When B in an interstitial site at the Ti(0001)/tetragonal MoSi<sub>2</sub>(110) coincidence interface (most stable interstitial site, one solute atom per 0.71 nm², matched at 4:9 surface cells, rotated by 0.1°, Ti strained by 2.8% and 2.5%) is calculated with r2SCAN (remark: not checked against measurements; an idealized interface, with no sites tried inside the Ti; a lower, rearranged form isn't counted), the ΔE<sub>seg</sub> (bulk interstitial reference in MoSi<sub>2</sub>, negative = segregation favored) is -2.16 eV.

When an interstitial boron atom at the commensurate interface between tetragonal MoSi<sub>2</sub>(110) and the Ta-terminated (0001) surface of WC-type TaN (one solute atom per 0.71 nm², matched at 4:9 surface cells, rotated by 0.1°, TaN strained by 2.8% and 2.5%) is calculated with RPBE (remark: not checked against measurements; an idealized interface, with no sites tried inside the TaN), the segregation energy at the most stable site, relative to an interstitial site in bulk MoSi<sub>2</sub> (negative = favourable) is -1.77 eV.